KIrSe2 (R-3m) by r2SCAN+rVV10 → total magnetic moment per atom 0.00 μB/atom